{"compound": "BaLaCuS2Te", "space_group": "Cmcm", "method": "PBEsol", "remark": "doubtful", "static dielectric constant κ": 14}
{"compound": "Bi₂Ge₂O₇", "space_group": "C2/m, monoclinic", "system": "under an applied pressure of 12 GPa", "method": "PBEsol", "static dielectric constant κ": 27}